First-principles data

VASP (PBEsol with hybrid band edges) run on aluminum-doped GeO2 containing 45 mol% SnO2, with a dopant concentration of 10^20 cm⁻³, after growth in 10^−4 bar of hydrogen at 1000 °C and anion share 0.3 (remark: hydrogen from H2 or its compound with the anion, whichever gives it the lower chemical potential) finished: acceptor ionization energy = 0.632 eV
DFT-r2SCAN run on Pd5InP (P4/mmm) finished: V/N = 15.5 Å^3/atom
r2SCAN+rVV10 run on LiGaSnO4 (P4122) finished: enthalpy of formation = -2.09 eV/atom
HSE06+D3 run on TiS2Cl2 (C2/m) finished: V/N = 20.3 Å^3/atom
DFT-r2SCAN run on TbNiGe (Pnma) finished: V/N = 17.7 Å^3/atom
DFT-r2SCAN run on Ca2PtGaC6 (P-6m2) finished: V/N = 13.8 Å^3/atom
r2SCAN+rVV10 run on tetragonal KN3 (I4/mcm), (100) surface finished: surface energy per unit area = 0.35 J m⁻²
DFT-r2SCAN run on PaPO(001) surface (P4/nmm) finished: E_vac − EF = 5.58 eV